Simulation summary

Pb₃ZnSe₄ (space group P-43m) was studied in vdW-DF-C09, where its volume per atom equals 35.2 Å^3/atom.
CuRh5Al9 (space group R3) was studied in PBEsol, where its volume per atom equals 15.1 Å^3/atom.
Ni₃Zn₂Sn (space group P-3m1) was studied in RPA@r2SCAN (remark: doubtful: it includes the strain energy of another functional's geometry), where its E_form equals -0.22 eV per atom.
Within HSE06, Ag2Te2O7 (space group Imma) (+1.5% biaxial strain in the (001) plane) (remark: doubtful) is found to have a calculated band gap of 0.46 eV.